Calculated properties

DFT (r2SCAN) run on β-silver gallate, (320) surface (remark: may be polar) finished: specific surface energy = 1.0 J m-2